Simulation summary

An In atom (with a share of the trapped electrons; neighbours O at 2.10, 2.24, 2.26 and 2.38 Å; nearest metal In at 2.95 Å; 2.73 Å from the defect) at an O vacancy holding one H (charge -1; as H on metal; the missing O was bonded to 2 In and 1 Ga; nearest metals Ga at 1.6 Å, In at 2.1 Å, In at 2.7 Å, Ga at 3.5 Å and Ga at 3.6 Å) in InGaZnO4 quenched into the amorphous state at 270 K ps⁻¹ was studied in HSE06 on r2SCAN geometries (remark: such values missed their lab check, which had only other elements; a learned potential made the glass; it may ionize in a larger cell; metals trap two of the electrons, and in HSE06 such forms are almost never as stable as charge +1), where its ¹¹⁵In NQCC (C_Q) equals -196 MHz and its η (EFG) equals 0.54.